Simulation summary

Crystal & Space group & Case & Method & Remark & Result \\
\hline
Hf–O bond cleavage in Hf(OH)₃-OHf(OH)₃ (a cluster model of HfO₂) by HF₂⁻ in aqueous solution & - & 1 further explicit water, etchant at 1 mol/L, a path on which the metal first binds the new group & r2SCAN-D4/SMD//B3LYP-D4 & this method missed its lab check; includes the metal's uptake of water; the metal may hold too few waters; with so few waters the separated reactants lie too high, so the etchant seems too reactive; forms with a further bridge, which can be much lower, were left out & Gibbs energy of the fourth transition state relative to the separated reactants (Hf-O breaks, 25 °C) -82.0 kJ/mol; Gibbs energy of the product complex relative to the separated reactants (25 °C) -92.7 kJ/mol \\
cubic NbC & - & - & RPBE + Boltzmann transport with electron-phonon scattering & the same calculation in r2SCAN missed its lab check on Hall coefficients for a constant mean free path & ordinary weak-field Hall coefficient at 295 K (negative if electron-like) -0.539 ×10⁻¹⁰ m³/C; phonon-limited Hall mobility at 295 K 2.4 cm²/(V s) \\
Si(100)-(2×1) bearing one H and one OH per dimer, with the OH groups lined up along one side of the row & - & etch step (*Si)2(*SiH)Si(OH) + HF(g) → (*Si)(*SiH)SiF(OH) + *SiH (HF breaking the Si-Si back bond), 1.18 nm² supercell & r2SCAN+rVV10 & - & Si-F distance at the transition state (a bond that the reaction forms) 2.56 Å; Si-H distance at the transition state (a bond that the reaction forms) 1.63 Å; F-H distance at the transition state (a bond that the reaction breaks) 1.62 Å; Si-Si distance at the transition state (a bond that the reaction breaks) 2.76 Å; lower bound on the transition state's imaginary frequency 366 cm-1 \\
β-Si₃N₄ & - & Y on the Si site, M_tot = 1 μ_B at q = 0, M_tot = 0 μ_B at q = -1 & HISS & this method missed its lab check & transition level above valence band (0/-1) 1.06 eV; transition level below conduction band (0/-1) 5.56 eV \\
am-In₂O₃ & - & In atom (bonded to 5 O at 2.08 to 2.31 Å), no defects, quench #3 & DFT-r2SCAN & such values missed their lab check, which had only other elements; a learned potential made the glass & quadrupole coupling C_Q of ¹¹⁵In -228 MHz; field-gradient asymmetry η 0.06 \\
isolated system of one neutral beryllium atom and one neutral cobalt atom & - & lowest electronic state found, head-on collision, vs. center-of-mass energy & scalar-relativistic LDA & not checked against measurements & distance of closest approach (at 1 eV) 1.290 Å; distance of closest approach (at 3 eV) 1.206 Å; distance of closest approach (at 10 eV) 1.041 Å; distance of closest approach (at 30 eV) 0.846 Å; distance of closest approach (at 100 eV) 0.644 Å; distance of closest approach (at 300 eV) 0.460 Å \\
amorphous InGaZnO4 (cooled at 3 K/ps) & - & O vacancy (charge +1; the missing O was bonded to 2 In and 1 Zn; nearest metals Zn at 1.9 Å, In at 2.0 Å, In at 2.0 Å, Ga at 3.3 Å and Zn at 3.6 Å) & DFT-r2SCAN & not checked against measurements; a learned potential made the glass; this form is never the stable one in HSE06 & standard deviation of the whole ESR pattern from In, Ga and H hyperfine splittings 198.7 mT; standard deviation of the whole ESR pattern from In, Ga and H hyperfine splittings (without the nucleus that adds most) 135.4 mT; participation ratio of the spin (as a share of a cell of about 170 atoms) 0.081 \\
4H-SiC & No. 186 & C antisite on the Si site neighboring O on the C site, most favourable atomic arrangement for each defect charge & DFT-HSE06 & not checked against measurements & lowest principal value of the elastic dipole (positive if it expands the crystal) (charge +1, Fermi level at the valence band top) -23.1 eV; middle principal value of the elastic dipole (positive if it expands the crystal) (charge +1, Fermi level at the valence band top) -17.1 eV; highest principal value of the elastic dipole (positive if it expands the crystal) (charge +1, Fermi level at the valence band top) 5.4 eV \\
ZnTe & F-43m & Cr on Zn's site & DFT-HSE06 & a charge may not be stable; this method missed its lab check & highest stable charge 1 e \\
hydrogenated amorphous carbon (a-C:H) with 36% H (modelled as C96H54) & - & one He atom, at one cell's bottleneck, in a ring of 23 C atoms, centred 1.66 Å from the nearest atom of the undisturbed glass, closest contact He to H 1.74 Å, at the transition state & r2SCAN+rVV10 & the glass is a bond-switching model & Bader charge of He -0.03 e; largest displacement of an atom of the glass 0.12 Å; strain energy of the glass 0.06 eV \\
amorphous In-Ga-Zn oxide (In:Ga:Zn = 1:3:6) & - & Ga atom (bonded to 4 O at 1.84 to 1.93 Å), defect-free, quenched sample 3 & r2SCAN with semicore states & such values missed their lab check; a learned potential made the glass & quadrupole coupling C_Q of ⁷¹Ga 19.8 MHz \\
Al₃Nb & No. 139 & Al-rich by 0.2 at.%, D0_22 phase & RPBE + dilute-defect thermodynamics & the same calculation in r2SCAN missed its lab check on diffusion in compounds & effective activation energy at 300 °C of diffusion by the Al vacancy, formation plus migration (along c) 3.46 eV; effective activation energy at 300 °C of diffusion by the Al antisite-vacancy pair, formation plus migration (along c) 5.60 eV; effective activation energy at 300 °C of diffusion by the Nb antisite-vacancy pair, formation plus migration (along c) 7.28 eV; effective activation energy at 300 °C of diffusion by the Al interstitial, formation plus migration (along c) 4.63 eV \\
isolated system of one neutral scandium atom and one neutral mercury atom & - & unrestricted formalism, lowest electronic state obtained & scalar-relativistic LDA & unlike r2SCAN's & net number of unpaired spins (0.5 Å apart) 1; net number of unpaired spins (2.6 Å apart) 1 \\
the gas-phase reaction MoF6 → MoF5 + F & - & - & ωB97M-V//PBE0-D3(BJ) & - & reaction enthalpy at 298 K 346.9 kJ/mol \\
elementary step MoCl₅* → MoCl₄* + Cl* on the Si termination of tetragonal MoSi₂(112) at 7.3 nm⁻² H precoverage & - & supercell area of 1.24 nm² & harmonic transition-state theory on r2SCAN+rVV10//rev-vdW-DF2 & the same calculation in rev-vdW-DF2 missed its lab check on clean surfaces' barriers; the surface itself rearranges; the layer rearranges into a higher form than its reference, and a lower one may exist; may be too fast, as any rise to the separated fragments isn't counted & log10 of the reaction probability per collision from the gas (300 °C, if the layer doesn't block it) 0.0 \\
gaseous BCl(OMe) & - & name: chloro(methoxo)boron & binary-encounter-Bethe (BEB) theory on Hartree-Fock orbitals with an ωB97M-V threshold & not checked against measurements & electron-impact ionization rate coefficient (Maxwellian electrons, kT = 2 eV) 2.6e-16 m³/s; electron-impact ionization rate coefficient (Maxwellian electrons, kT = 3 eV) 1.8e-15 m³/s; electron-impact ionization rate coefficient (Maxwellian electrons, kT = 5 eV) 1.1e-14 m³/s; electron-impact ionization rate coefficient (Maxwellian electrons, kT = 10 eV) 5.8e-14 m³/s \\
reaction 2 CdCl₂(s) = Cd₂Cl₄(g) & - & layered structure, space group R-3m, 1 formula unit per primitive cell & r2SCAN-D4//rev-vdW-DF2 & the same calculation in rev-vdW-DF2 missed its lab check on differences between like compounds & static sublimation energy (no vibrations) 272.4 kJ/mol; sublimation enthalpy at 298 K 267.6 kJ/mol \\
bare TiN(100) surface & - & reaction [C4H9O3P]H* + Hf(NMe2)4 → [C4H9O3P]Hf(NMe2)3* + HNMe2 (Hf(NMe2)4 = tetrakis(dimethylamido)hafnium) at a full inhibitor layer of butylphosphonic acid (bound by BuPO3H2 → PC4H10O3* + ½ H2; 5.6 per nm²), 1.78 nm² slab cell, gas phase at 10 Pa & transition-state theory on r2SCAN+rVV10 & not checked against measurements; from a constrained structure, not a true saddle; with estimated vibrations & log10 of the reaction probability per collision (250 °C) -68.3 \\
H_i defect in amorphous Ga-Zn oxide, cation ratio Ga:Zn = 1:1 & - & averaged across samples & DFT-HSE06 & a learned potential made the glass; not checked against measurements; the RPA puts such levels lower in energy & transition level below conduction band (+1/-1, between each charge's most stable site, counting only the hydride at -1) -0.24 eV; transition level below conduction band (+1/-1, between each charge's most stable site) -0.19 eV \\
amorphous oxide with a metal composition of In:Ga:Zn = 5:1:6 & - & In atom (neighbours O at 1.98, 2.10, 2.10, 2.28 and 2.56 Å; nearest metal Ga at 3.08 Å; 2.72 Å from the defect) at an O vacancy holding one H (charge 0; as H on metal; the missing O was bonded to 3 In and 1 Ga; nearest metals In at 2.2 Å, Ga at 2.5 Å, In at 2.7 Å, In at 2.9 Å and Zn at 3.4 Å) & DFT-r2SCAN & a learned potential made the glass; it may ionize in a larger cell; this form is never the stable one in HSE06 & net s spin on the atom (in its PAW sphere) 0.003 electrons; net p spin on the atom (in its PAW sphere) 0.001 electrons; net d spin on the atom (in its PAW sphere) 0.000 electrons \\
dried amorphous SiO2, with strained, exposed Si and 1.4 free OH per nm² & - & tricarbonyl(trimethylenemethane)ruthenium adsorbed on a full inhibitor layer of aniline (bound by aniline → C6H6N* + H*; 1.4 per nm²), less one molecule per cell,, 1.45 nm² cell, gas at 10 Pa & transition-state theory on HSE06-D3(BJ)//r2SCAN+rVV10 & not checked against measurements; one patch of a glass that a learned potential made; the slab has a lower form; with estimated vibrations & log10 of the equilibrium fractional coverage by the intact molecule, ignoring reactions (250 °C) -7.4 \\
RhSi & Pnma & randomly placed Si vacancies, 3.0 per 100 lattice sites, or 6% of the Si sites, atoms at rest, averaged over directions & r2SCAN + Kubo-Greenwood on PBEsol geometries & not checked against measurements; may be somewhat high, as the method gives the perfect crystal a resistivity too; the host has few or slow carriers, so it may be off severalfold & residual resistivity 161 μΩ cm; residual resistivity per defect concentration 54 μΩ cm per % of sites \\
Hf & P63/mmc & Al migration by the vacancy mechanism, on Hf's site, paired with a vacancy of Hf & DFT-r2SCAN & not checked against measurements & migration barrier (within the (001) plane) 1.09 eV; upper bound on the migration barrier (in all three dimensions) 1.28 eV; top of the highest hop in which the guest moves (above the lowest guest-vacancy pair) 1.09 eV; solute-vacancy binding energy (positive if they attract) 0.00 eV \\
gas-phase reaction TiBr4 + H2S → TiBr3(SH) + HBr & - & - & ωB97M-V//PBE0-D3(BJ) & not checked against measurements; the barrier from the reactants' complex may be much higher & activation enthalpy at 298 K (one step, from separated reactants) 93.4 kJ/mol; Gibbs energy of activation at 298 K and 1 bar (one step, from separated reactants) 132 kJ/mol; Gibbs energy of activation at 500 K and 1 bar (one step, from separated reactants) 159 kJ/mol; Gibbs energy of activation at 700 K and 1 bar (one step, from separated reactants) 186 kJ/mol \\